Computed values

non-crystalline HfO2 with 6.7 surface OH groups per square nanometer, reaction Hf(NMe2)4 → HfC8H24N4(H)* (in which the surface's O-H bond parts, with what it took from the surface in brackets; Hf(NMe2)4 = tetrakis(dimethylamido)hafnium) at a full inhibitor layer of octylphosphonic acid (bound by OctPO3H2 + OH* → PC8H17O3* + H* + H2O; 5.0 per nm²), less one molecule per cell,, in-plane cell area 1.19 nm², pressure of the gas 10 Pa by transition-state theory on r2SCAN+rVV10 (remark: not checked against measurements; from a constrained structure, not a true saddle; one patch of a glass that a learned potential made; the final products' energy is unknown; the reference layer relaxed to a lower form; with estimated vibrations) -> log10(net TOF / s⁻¹) at 150 °C, without competing reactions -40.3, log10(net TOF / s⁻¹) at 250 °C, without competing reactions -33.6, log10(net TOF / s⁻¹) at 350 °C, without competing reactions -29.0
clean Ru(0001) surface, reaction Ru(EtCp)2 → C14H17Ru* + H* (by C-H scission; Ru(EtCp)2 = bis(ethylcyclopentadienyl)ruthenium) at a full inhibitor layer of 1-octanethiol (bound by OctSH → C8H17S* + ½ H2; 5.7 per nm²), less one molecule per cell,, in-plane cell area 1.57 nm², pressure of the gas 10 Pa by transition-state theory on r2SCAN+rVV10 (remark: not checked against measurements; an unconfirmed saddle; the reference layer relaxed to a lower form; with estimated vibrations) -> Arrhenius activation energy Ea with the adsorbed state as initial state, T = 250 °C 1.34 eV, log₁₀ of the Arrhenius prefactor for the surface reaction starting from the adsorbed state, in s⁻¹, at 250 °C 12.8, log10 of the rate constant from the adsorbed state in s⁻¹ at 250 °C -0.1, base-10 logarithm of the reverse rate coefficient in s⁻¹ at 250 °C 8.6, log10 of the reaction probability at 250 °C -14.2
bare Cu(100), reaction Ru(EtCp)2 → C14H17Ru* + H* (by C-H scission; Ru(EtCp)2 = bis(ethylcyclopentadienyl)ruthenium) at a full inhibitor layer of (dimethylamino)trimethylsilane (bound by SiMe3(NMe2) → SiC5H14N* + ½ H2; 2.0 per nm²), 1.01 nm² cell by optB88-vdW//r2SCAN+rVV10 (remark: not checked against measurements; crowded by its periodic images) -> ETS − EIS, with the adsorbed state as initial state (IS) 2.33 eV
clean TiN(100), tricarbonyl(trimethylenemethane)ruthenium adsorbed on a full inhibitor layer of 1,3-diisopropylimidazol-2-ylidene (bound by IiPr → C9H15N2* + ½ H2; 1.7 per nm²), in-plane cell area 1.78 nm², pressure of the gas 10 Pa by transition-state theory on optB88-vdW//r2SCAN+rVV10 (remark: not checked against measurements; its electronic state is in doubt; with estimated vibrations) -> log10 of the equilibrium fractional coverage by the intact molecule at 250 °C, ignoring reactions -5.7
non-crystalline SiO2 with 4.1 surface OH groups per square nanometer, reaction O-H* + RuCpEt(CO)2 → O-Ru(C5H5)(CO)2* + C2H6 (RuCpEt(CO)2 = dicarbonyl(cyclopentadienyl)(ethyl)ruthenium) at a full inhibitor layer of acetic acid (bound by AcOH + OH* → C2H3O2* + H2O; 3.4 per nm²), in-plane cell area 1.45 nm², pressure of the gas 10 Pa by transition-state theory on HSE06-D3(BJ)//r2SCAN+rVV10 (remark: not checked against measurements; a higher saddle may lie on the way; a spectator ligand has slipped on or left its metal; an unconfirmed saddle; one patch of a glass that a learned potential made; the separated products may be too high; the slab has a lower form; with estimated vibrations) -> log10(net TOF / s⁻¹) at 150 °C, without competing reactions -34.2, log10(net TOF / s⁻¹) at 250 °C, without competing reactions -27.9, log10(net TOF / s⁻¹) at 350 °C, without competing reactions -23.6
hydroxylated monoclinic ZrO2(-111), with 4.5 bridging OH per nm², reaction [C2H5O]* + Ru(tmm)(CO)3 → [C2H5O]Ru(tmm)(CO)2* + CO (Ru(tmm)(CO)3 = tricarbonyl(trimethylenemethane)ruthenium) at a full inhibitor layer of ethanol (bound by EtOH + OH* → C2H5O* + H2O; 4.5 per nm²), less one molecule per cell,, 1.33 nm² cell by rev-vdW-DF2//r2SCAN+rVV10 (remark: not checked against measurements) -> reaction energy before product desorption, relative to the separated reactants 1.03 eV, ΔE, separated reactants → separated products 1.08 eV
W(110) with a (2×1) overlayer of 0.5 ML O in threefold hollow sites, reaction [C4H9S]* + HfCl4 → Cl* + [C4H9S]HfCl3* at a full inhibitor layer of butanethiol (bound by BuSH → C4H9S* + ½ H2; 5.3 per nm²), less one molecule per cell,, 1.70 nm² supercell by optB88-vdW//r2SCAN+rVV10 (remark: not checked against measurements; the reference layer relaxed to a lower form) -> reaction energy before product desorption, relative to the separated reactants -0.78 eV, ΔE, separated reactants → separated products 1.42 eV
non-crystalline Al2O3 with 7.2 surface OH groups per square nanometer, bis(acetylacetonato)dioxomolybdenum adsorbed on a full inhibitor layer of acetic acid (bound by AcOH + OH* → C2H3O2* + H2O; 5.4 per nm²), less one molecule per cell,, 1.11 nm² supercell by rev-vdW-DF2//r2SCAN+rVV10 (remark: not checked against measurements; one patch of a glass that a learned potential made; the reference layer relaxed to a lower form; the slab has a lower form) -> adsorption energy for molecular (undissociated) adsorption, negative if favorable -0.88 eV
Si(100)-2×1 fully covered by H–Si–Si–OH dimers with the same orientation along the row, reaction Ru(tmm)(CO)3 → Ru(tmm)(CO)2* + CO (Ru(tmm)(CO)3 = tricarbonyl(trimethylenemethane)ruthenium), 1.18 nm² supercell by HSE06-D3(BJ)//r2SCAN+rVV10 (remark: r2SCAN+rVV10 missed its lab check on barriers) -> ETS − EIS, with the adsorbed state as initial state (IS) 1.77 eV, transition-state energy relative to the separated reactants 1.15 eV
AlN(0001) with 0.75 ML NH2 and 0.25 ML NH3 on the surface Al atoms, after the reaction N-H* + MoOCl4 → N-MoOCl3* + HCl, H2 adsorbed, 1.00 nm² supercell by transition-state theory on HSE06-D3(BJ)//r2SCAN+rVV10 (remark: not checked against measurements; the polar slab has an unscreened field; the precursor's own reaction is doubtful) -> Arrhenius E_des for intact molecular desorption at 250 °C 0.03 eV
Mo(110) with a (2×1) overlayer of 0.5 ML O in threefold hollow sites, MoO2Cl2 adsorbed on a full inhibitor layer of (dimethylamino)trimethylsilane (bound by SiMe3(NMe2) → SiC3H9* + C2H6N*; 1.1 per nm²), less one molecule per cell,, in-plane cell area 1.82 nm², pressure of the gas 10 Pa by transition-state theory on rev-vdW-DF2//r2SCAN+rVV10 (remark: not checked against measurements; with estimated vibrations) -> log10 of the equilibrium fractional coverage by the intact molecule at 400 °C, ignoring reactions 0.0
bare Rh(111), MoO2Cl2 adsorbed on a full inhibitor layer of aniline (bound by aniline → C6H6N* + ½ H2; 3.0 per nm²), less one molecule per cell,, 0.99 nm² cell, gas at 10 Pa by transition-state theory on optB88-vdW//r2SCAN+rVV10 (remark: not checked against measurements; its electronic state is in doubt; r2SCAN+rVV10's magnetism here may be an artefact; with estimated vibrations) -> log10 of the equilibrium fractional coverage by the intact molecule at 400 °C, ignoring reactions 0.0
clean NiAl(110), reaction MoOCl4 → MoCl4* + O*, in-plane cell area 0.92 nm², pressure of the gas 10 Pa by transition-state theory on optB88-vdW//r2SCAN+rVV10 (remark: r2SCAN+rVV10 missed its lab check on sticking probabilities; a higher saddle may lie on the way; the product can fall back, so it assumes a further step that takes 1 s) -> log10(net TOF / s⁻¹) at 150 °C, without competing reactions 1.9, log10(net TOF / s⁻¹) at 250 °C, without competing reactions 1.4, log10(net TOF / s⁻¹) at 350 °C, without competing reactions 1.1, log10(net TOF / s⁻¹) at 450 °C, without competing reactions 0.8
clean Pt(111) surface, H2 adsorbed on a full inhibitor layer of pyridine (bound by pyridine → C5H4N* + ½ H2; 4.2 per nm²), 1.67 nm² supercell by r2SCAN+rVV10 (remark: this method missed its lab check on layers' densities and losses) -> adsorption energy for molecular (undissociated) adsorption, negative if favorable -0.05 eV